HISS run on In_Hf point defect close to the interface of amorphous HfO2 on amorphous InGaZn4O7, a-HfO2 side, 2.6 Å from interface 1, site with 7 O nearest neighbors (remark: one site in one model; a metastable level in HSE06; involves a charge at which the stack's own anions bond to each other; the same calculation in HSE06 missed its lab check) finished: transition level above valence band of amorphous InGaZn4O7 (+1/0) = 2.14 eV
TASK run on O interstitial near the amorphous Al2O3/amorphous InGaZn4O7 interface, 0.3 Å deep in the amorphous Al2O3 measured from interface #2, number of Al bonds 3 for charge 0 e and 3 for charge -2 e (remark: one site in one model; the defect moves or rebonds away from this site; not converged with the cell's size; the same calculation in HSE06 missed its lab check) finished: transition level above valence band of amorphous InGaZn4O7 (0/-2) = 0.55 eV